Computed values

crystal & symmetry & system & theory & remark & cell volume per atom [Å³ per atom] \\
\hline
Lu4CuIn3 & P4/mmm & - & PET-MAD-S 1.6 (machine-learned potential) & - & 23.1 \\
Cs$_2$MnF$_4$ & I4/mmm & - & DFT (r2SCAN) & - & 19.7 \\
Hg3ZnS4 & Amm2 & Ima2 order & DFT-PBEsol & - & 23.8 \\
NiPtCuAl$_3$ & Pmm2 & - & PET-OMat-S (machine-learned potential) & - & 16.3 \\
VW$_2$Se$_4$Te$_2$ & P3m1 & - & r²SCAN+rVV10 & - & 22.8 \\
InSH & Pm & +2% axial strain in the [001] direction & rev-vdW-DF2 & - & 23.0 \\
Co2MnAl4 & I4mm & - & DFT-PBEsol & not the ground state; doubtful & 12.6 \\
Zr$_2$FeSi$_2$ & C2/m & - & r²SCAN+rVV10 & - & 15.9 \\